DFT results

hafnium disilicide (Cmcm), 0.2 at% Hf above stoichiometry by r²SCAN + dilute-defect thermodynamics (remark: this method missed its lab check on diffusion in compounds; a lower path may exist) → effective activation energy for Hf vacancy-mediated diffusion along the a axis at 300 °C (formation + migration) 7.61 eV, Q_eff ∥ a (300 °C, Si antisite-vacancy pair, formation + migration) 8.80 eV, Q_eff for a-axis diffusion via divacancies at 300 °C, E_f + Em 4.67 eV, Q_eff (E_f + Em) for diffusion via Hf interstitials, ∥ a, 300 °C 6.37 eV